Computed values

Crystal & Space group & System & Method & Remark & Result \\
\hline
Hf4ZrSSe9 & Cm & - & r2SCAN+D3(BJ) & - & formation energy -1.6 eV per atom \\
La2Au2Al & P4/mbm & (100) surface, 11.8 Å film & vdW-DF3-opt1 & doubtful: it includes the strain energy of another functional's geometry & specific surface energy 1.3 J/m² \\
orthorhombic YCoSn(100) surface & Pnma, no. 62 & slab thickness = 3.6 Å & HISS+SOC & - & calculated band gap E$_{g}$ 0.6 eV \\
rhombohedral RbAlSbH(11-20) surface & R3m, no. 160 & slab thickness = 13.1 Å & HSE06 & - & calculated minimum direct band gap 1.829 eV \\
rhombohedral TaVMo$_{2}$O$_{11}$ & R3m, no. 160 & atomically thin sheet, 2L & TASK & doubtful & electron affinity χ 7.8 eV \\
hexagonal Co$_{4}$NiCu & P-6, no. 174 & - & vdW-DF2 & - & mean density of states in a window of roughly ±0.4 eV centred on E$_{F}$ 1.076 states/eV per atom; spin polarization around the Fermi energy -66.34 %; largest local magnetic moment (spin contribution) 1.603 μB \\
WPt4Cu3 & I4/mmm & (100) surface, 7.8 Å film & PET-OMat-S (machine-learned potential) & - & specific surface energy 2.0 J/m² \\
monoclinic In$_{3}$Al$_{4}$As$_{4}$Sb$_{3}$ & Cm, no. 8 & Ge$_{\mathrm{Al}}$ defect (site 4 of 4), 1/12 substitution & HSE06 & - & calculated widest band gap in the vicinity of the Fermi level 0.232 eV; calculated HOMO-LUMO gap 0.000 eV \\
CaYAgIn & F-43m & - & SCAN+rVV10 & - & mean density of states in a window of roughly ±0.4 eV centred on E$_{F}$ 0.498 states/eV per atom \\
cubic YGa$_{3}$(111) surface & Pm-3m, no. 221 & slab thickness = 14.6 Å & PBEsol & - & calculated band gap E$_{g}$ 0.0 eV \\
tetragonal BaBr$_{2}$F$_{8}$ & I-4, no. 82 & neutral V$_{\mathrm{Ba}}$ defect (8-fold site), periodic cell with 44 atoms & r2SCAN+rVV10 & - & total magnetic moment per cell 2 μB; largest local magnetic moment (spin contribution) 0.082 μB \\
monoclinic Sc$_{2}$V$_{2}$O$_{7}$ & C2/m, no. 12 & - & LDA & - & largest local magnetic moment (spin contribution) 1.045 μB \\
ZrSe & P4/nmm & - & HSE06 & - & calculated band gap E$_{g}$ 0.0 eV \\
Cu4GaP10 & R3m & neutral P vacancy (site 4 of 4), 30-atom cell & PBEsol & - & mean density of states in a window of roughly ±0.4 eV centred on E$_{F}$ 0.228 states/eV per atom \\
tetragonal Nb$_{5}$S$_{4}$ & I4/m, no. 87 & - & r2SCAN+SOC & - & mean density of states in a window of roughly ±0.4 eV centred on E$_{F}$ 0.474 states/eV per atom \\
hexagonal La$_{3}$Pd$_{2}$CuAl$_{3}$(10-10) surface & P-62m, no. 189 & slab thickness = 18.8 Å & PBEsol & - & work function 2.7 eV \\
trigonal HfZr$_{2}$SSe$_{5}$ & P3m1, no. 156 & As$_{\mathrm{Se}}$ defect (site 3 of 5), 1/20 substitution & rev-vdW-DF2 & doubtful & substitution energy 1.9 eV \\
InSb & P3m1 & - & SCAN+rVV10 & - & calculated HOMO-LUMO gap 0.000 eV \\
Ga6PAs5 & C2 & neutral Ga vacancy (site 2 of 3), 36-atom cell, from the pure elements & PET-OMAD-S (machine-learned potential) & - & ΔE$_{f}$ 3.0 eV \\
hexagonal La$_{6}$GaSb$_{2}$(10-10) surface & P-62m, no. 189 & slab thickness = 22.1 Å & HSE06 & - & work function 2.9 eV \\
tetragonal Cu$_{2}$InO$_{4}$ & I4$_{1}$/a, no. 88 & neutral In$_{\mathrm{Cu}}$ defect, periodic cell with 28 atoms & HSE06 & - & total magnetic moment per cell 3.999 μB; largest local magnetic moment (spin contribution) 0.656 μB \\
tetragonal CaCuAl & I4/mmm, no. 139 & neutral Cu$_{\mathrm{i}}$ defect, 30-atom supercell, referenced to the pure elements & LDA & doubtful: it includes the strain energy of another functional's geometry & ΔE$_{f}$ 0.5 eV \\
PdCrO4 & I41md & (100) surface, 9.5 Å film & HSE06 & - & largest local magnetic moment (spin contribution) 1.864 μB \\
Hg2 S1 Se4 Sn4 Te1 & No. 65 & - & PET-MAD-S 1.6 (machine-learned potential) & - & max. Γ phonon freq. (computed cell) 154.1 1/cm \\